Calculated properties

[MACE-MPA-0 (machine-learned potential)] Ag2C2N2TeSe in P3m1: bulk modulus B_0 = 24 GPa
[WC] V2Cu in Fmmm, #69, +2.4% biaxial strain in the (001) plane, other dimensions held (remark: doubtful: the k-mesh, or the interpolation on it, may be too coarse): DOS within ~0.2 eV of E_F = 0.872 states/eV per atom